* hexagonal CaCu4Ga (P-6m2, No. 187): DFT (PBE) formation energy -0.21 eV/atom